Formula, Symmetry, System, Theory, Density of states within about 0.4 eV of the Fermi energy [states/eV per atom]
YTaSi₂, "Pmc2₁, #26", -, DFT (PBEsol), 0.325
HfTaAlC, "P3̄m1, #164", "neutral Ta-on-Al antisite defect, 32 atoms per supercell", DFT (PBE), 0.413
TaMoN₂, "P3m1, #156", "neutral Ta-site vacancy (site 1 of 2), 32 atoms per supercell", DFT (PBEsol), 0.410
ZrB₁₂, "Fm3̄m, #225", -, DFT (PBE), 0.100